Zn$_3$SeS$_2$ [Cc, No. 9] by HSE06 → aa component of the lattice thermal conductivity tensor at 300 K (phonon Boltzmann equation, DFT-HSE06) 18.66 W/(m·K), κ$_L$ along b at 300 K (BTE, HSE06) 16.46 W/(m·K), c-axis lattice thermal conductivity at 300 K from the Boltzmann transport equation with HSE06 18.73 W/(m·K), thermal-conductivity-weighted median phonon mean free path at 300 K from HSE06 BTE calculations 225.8 nm, Tr(κ$_L$)/3 of the isotope-pure crystal at 300 K from the phonon Boltzmann equation with HSE06 18.71 W/(m·K), HSE06-BTE ratio of four-phonon to total scattering for heat-conducting modes at T = 300 K 13.7 %
MgZn3Se4 [I-42m] by HSE06 → aa component of the lattice thermal conductivity tensor at 300 K (phonon Boltzmann equation, DFT-HSE06) 12.92 W/(m·K), κ$_L$ along b at 300 K (BTE, HSE06) 12.92 W/(m·K), c-axis lattice thermal conductivity at 300 K from the Boltzmann transport equation with HSE06 12.99 W/(m·K), thermal-conductivity-weighted median phonon mean free path at 300 K from HSE06 BTE calculations 149.4 nm, Tr(κ$_L$)/3 of the isotope-pure crystal at 300 K from the phonon Boltzmann equation with HSE06 13.51 W/(m·K), HSE06-BTE ratio of four-phonon to total scattering for heat-conducting modes at T = 300 K 14.0 %